DFT results

With r²SCAN+U, we obtain for BiMnVO5 in P-1, triclinic an electrons per atom (filled shells, V 3d) of 2.9, a band centre from the valence band top (filled shells, V 3d) of -5.09 eV, an electrons per atom (filled shells, O 2p) of 4.9 and a band centre from the valence band top (filled shells, O 2p) of -4.24 eV. With r²SCAN, we obtain for Ni5CuAl6 in Cmmm, orthorhombic an elastic constant (C11) of 315 GPa, an elastic constant (C12) of 52.9 GPa, an elastic constant (C13) of 144 GPa, an elastic constant (C22) of 315 GPa, an elastic constant (C23) of 142 GPa and an elastic constant (C33) of 225 GPa. With r²SCAN, we obtain for LaYSn6 in P4/mmm, tetragonal a plasma frequency of 6.72 eV, a rms Fermi velocity of 9.16 ×10⁵ m/s, a resistivity times mean free path of 11.0 ×10⁻¹⁶ Ω m², a lowest plasma frequency of 6.62 eV, a highest plasma frequency of 6.91 eV and a resistivity times mean free path along best axis of 10.4 ×10⁻¹⁶ Ω m². With r²SCAN, we obtain for ScPd6Zn3 in P2_1/m, monoclinic a mean Bader charge (Sc) of 1.63 e, a mean Bader charge (Pd) of -0.51 e and a mean Bader charge (Zn) of 0.48 e.